Calculated properties

Calculations on MnGe5Te6Se (R3m) (u: 8.5, double counting: fixed, bands: r2scan, kelvin: 600) with r2SCAN+DMFT at 600 K with U = 8.5 eV and a fixed double counting (remark: with mostly assumed scattering) yield a paramagnet's power factor at 600 K by DMFT of 3.7 μW/(cm K²) and a paramagnet's electronic thermal conductivity at 600 K by DMFT of 8.3 W/(m K).
Calculations on Ta4Fe5Sb4 (P-43m) (j: 0.2, double counting: fixed, bands: r2scan, kelvin: 600) with r2SCAN+DMFT at 600 K with J = 0.2 eV and a fixed double counting (remark: with mostly assumed scattering) yield a paramagnet's power factor at 600 K by DMFT of 3.6 μW/(cm K²) and a paramagnet's electronic thermal conductivity at 600 K by DMFT of 1.0 W/(m K).
With r2SCAN+DMFT at 600 K, we obtain for MnIrO4 (Cmmm) (double counting: following, bands: r2scan, kelvin: 600) (remark: with mostly assumed scattering) a paramagnet's power factor at 600 K by DMFT of 0.1 μW/(cm K²) and a paramagnet's electronic thermal conductivity at 600 K by DMFT of 6.5 W/(m K).
With r2SCAN+DMFT at 600 K with a fixed double counting, we obtain for Sc2FeC2 (I4/mmm) (double counting: fixed, bands: r2scan, kelvin: 600) (remark: with mostly assumed scattering) a paramagnet's power factor at 600 K by DMFT of 0.2 μW/(cm K²) and a paramagnet's electronic thermal conductivity at 600 K by DMFT of 14.1 W/(m K).
Calculations on LiMnScTi3O8 (R3m) (double counting: following, bands: pbesol, kelvin: 600) with PBEsol+DMFT at 600 K (remark: with mostly assumed scattering) yield a paramagnet's power factor at 600 K by DMFT of 1.2 μW/(cm K²) and a paramagnet's electronic thermal conductivity at 600 K by DMFT of 3.2 W/(m K).
Calculations on LiTaCo2 (Fm-3m) (double counting: fixed, bands: r2scan, kelvin: 600) with r2SCAN+DMFT at 600 K with a fixed double counting (remark: with mostly assumed scattering) yield a paramagnet's power factor at 600 K by DMFT of 0.1 μW/(cm K²) and a paramagnet's electronic thermal conductivity at 600 K by DMFT of 22.9 W/(m K).
With r2SCAN+DMFT at 600 K with a fixed double counting, we obtain for Fe6GeTe4Se4 (C222) (double counting: fixed, bands: r2scan, kelvin: 600) (remark: with mostly assumed scattering) a paramagnet's power factor at 600 K by DMFT of 2.9 μW/(cm K²) and a paramagnet's electronic thermal conductivity at 600 K by DMFT of 3.9 W/(m K).
With r2SCAN+DMFT at 600 K, we obtain for BaPbMnReO6 (Imm2) (double counting: following, bands: r2scan, kelvin: 600) (remark: with mostly assumed scattering) a paramagnet's power factor at 600 K by DMFT of 0.6 μW/(cm K²) and a paramagnet's electronic thermal conductivity at 600 K by DMFT of 2.5 W/(m K).
Calculations on MnNi8 (I4/mmm) (double counting: fixed, bands: r2scan, kelvin: 600) with r2SCAN+DMFT at 600 K with a fixed double counting (remark: sensitive to the assumed scattering) yield a paramagnet's power factor at 600 K by DMFT of 2.3 μW/(cm K²).
With r2SCAN+DMFT at 600 K with a fixed double counting, we obtain for Nb3MnFe4Sb4 (P-43m) (double counting: fixed, bands: r2scan, kelvin: 600) (remark: sensitive to the assumed scattering) a paramagnet's power factor at 600 K by DMFT of 0.6 μW/(cm K²).
With r2SCAN+DMFT at 600 K with a fixed double counting, we obtain for ZrCo3Ge2 (C2/m) (remark: with mostly assumed scattering) a paramagnet's power factor at 600 K by DMFT of 0.0 μW/(cm K²) and a paramagnet's electronic thermal conductivity at 600 K by DMFT of 10.1 W/(m K).
With r2SCAN+DMFT at 600 K with a fixed double counting, we obtain for SrMn2GaAs3 (R3m) (double counting: fixed, bands: r2scan, kelvin: 600) (remark: with mostly assumed scattering) a paramagnet's power factor at 600 K by DMFT of 0.6 μW/(cm K²) and a paramagnet's electronic thermal conductivity at 600 K by DMFT of 1.5 W/(m K).